Computed values

HSE06 hybrid DFT predicts that BaIrS$_2$ in Cmcm has a density of states within about 0.4 eV of the Fermi level of 0.335 states/eV per atom.
r2SCAN meta-GGA predicts that a neutral C monovacancy (V$_\text{C}$) in Ti$_3$NbC$_2$N$_2$ in Cmmm (32-atom simulation cell) has a density of states within about 0.4 eV of the Fermi level of 0.370 states/eV per atom.